DFT results

Within LDA, Y5C (C2/m) is found to have a calculated VBM–CBM gap of 0.0 eV.